Formula  Space group  Case  Method  Magnetic moment on the C atom [μ_B]
Co  Fm-3m  adsorbed atomic C on the (111) surface, unreconstructed, with the B step (close-packed, with a triangular microfacet), on the vicinal (332) surface with terraces 11.3 Å wide, one C per 7.3 Å of step, with C at the step, bonded to 1 Co of the step's foot, 2 Co of the terrace and 2 Co of the step's edge  RPBE on rescaled PBEsol geometries  0.1